{"formula": "Sc4SbS3", "sg": "P63/mmc", "xc": "r²SCAN", "elastic constant (C11) [GPa]": 151, "elastic constant (C12) [GPa]": 54.6, "elastic constant (C13) [GPa]": 71.1, "elastic constant (C33) [GPa]": 159, "elastic constant (C44) [GPa]": 80.6}
{"formula": "Ba2RhOF6", "sg": "Cc", "xc": "r²SCAN", "elastic constant (C11) [GPa]": 102, "elastic constant (C12) [GPa]": 44.9, "elastic constant (C13) [GPa]": 45.7, "elastic constant (C22) [GPa]": 97.3, "elastic constant (C23) [GPa]": 51.4, "elastic constant (C33) [GPa]": 124}
{"formula": "CsSbBrF₃", "sg": "P1̄", "xc": "r²SCAN", "elastic constant (C45) [GPa]": 0.1, "elastic constant (C46) [GPa]": -1.2, "elastic constant (C56) [GPa]": 1.2}
{"formula": "La3SiN4F", "sg": "Pnma", "xc": "r²SCAN", "elastic constant (C44) [GPa]": 82.2, "elastic constant (C55) [GPa]": 70.6, "elastic constant (C66) [GPa]": 60.3}